Calculated properties

At the PBEsol level, Cu2SiO4 in I-42m, tetragonal (remark: not the ground state; doubtful) shows a formation energy of -1.37 eV per atom.